First-principles data

r²SCAN with semicore states run on melt-quenched amorphous InGaZnO4 (quench rate 270 K/ps), Zn atom (bonded to 5 O at 1.97 to 2.10 Å), melt-quench model no. 4, without defects (remark: such values missed their lab check; a learned potential made the glass) finished: ⁶⁷Zn quadrupolar coupling constant C_Q = -6.6 MHz